substitutional zinc impurity at the Σ5 (310)[001] symmetric tilt grain boundary in face-centered cubic copper, 40-site bicrystal, 3.6 Å wide at its narrowest, GBs every 12 Å, one Zn atom per 0.20 nm² of GB, strained along the GB normal at 0 K with lateral lattice constants fixed, ε = 0 at the pristine bicrystal length, positive = tensile by DFT (PBEsol) (remark: not fully relaxed) => normal stress under 18% tensile strain 12.2 GPa, normal stress under 21% tensile strain 10.4 GPa
perfect crystal of hcp Ru, tension normal to (30-31) at 0 K, lateral lattice fixed, no shear, smallest cell so no slip is possible, tensile stress positive by DFT (r2SCAN) => normal stress under 18% tensile strain 49.1 GPa, normal stress under 19.5% tensile strain 49.3 GPa, normal stress under 20.25% tensile strain 49.2 GPa, normal stress under 21% tensile strain 49.0 GPa, normal stress under 24% tensile strain 47.4 GPa, normal stress under 27% tensile strain 44.9 GPa